Computed values

Calculations on tetragonal Ga2GeS(110) [I-42d] with the study of adsorption in HSE06 (starting from r2SCAN's structures) yield a CO adsorption energy (HSE06) of -0.20 eV.
Calculations on the (01-18) surface of Ti3Ru4Si [R-3m] with the study of adsorption in HSE06 (starting from r2SCAN's structures) yield a CO adsorption energy (HSE06) of -2.482 eV.
Calculations on the (10-10) surface of Hf5TiN6 [P-3m1] with the study of adsorption in HSE06 (starting from r2SCAN's structures) yield a CO adsorption energy (HSE06) of -0.968 eV.
With the study of adsorption in HSE06 (starting from r2SCAN's structures), we obtain for orthorhombic Pd3Sr2Sb3(001) [Immm] a CO adsorption energy (HSE06) of -0.37 eV.
Calculations on monoclinic ordered AgInSe0.5S1.5(101) [C2] with the study of adsorption in HSE06 (starting from r2SCAN+rVV10's structures) yield a CO adsorption energy (HSE06) of -0.20 eV.
With the study of adsorption in HSE06 (starting from r2SCAN+rVV10's structures), we obtain for tetragonal TcK2Br4Cl2(101) [I4/mmm] a CO adsorption energy (HSE06) of -0.10 eV.
Calculations on the (001) surface of Ag4TeSe5 [I4/m] with the study of adsorption in HSE06 (starting from r2SCAN+rVV10's structures) yield a CO adsorption energy (HSE06) of -0.09 eV.
Calculations on ZrCuSiAs-type ZnLaAsO(102) [P4/nmm] with the study of adsorption in HSE06 (starting from r2SCAN's structures) yield a CO adsorption energy (HSE06) of -0.23 eV.
With the study of adsorption in HSE06 (starting from r2SCAN's structures), we obtain for monoclinic Hf4C3(001) [C2/c] a CO adsorption energy (HSE06) of -3.171 eV.
With the study of adsorption in HSE06 (starting from r2SCAN's structures), we obtain for the (001) surface of Ni2Ge3O8 [C2/m] a CO adsorption energy (HSE06) of 0.00 eV.
With the study of adsorption in HSE06 (starting from r2SCAN's structures), we obtain for luzonite-type In0.25Ga0.75As(100) a CO adsorption energy (HSE06) of -0.05 eV.
Calculations on rhombohedral Sn3FeCu2S8(10-11) [R-3m] with the study of adsorption in HSE06 (starting from r2SCAN+rVV10's structures) yield a CO adsorption energy (HSE06) of -0.47 eV.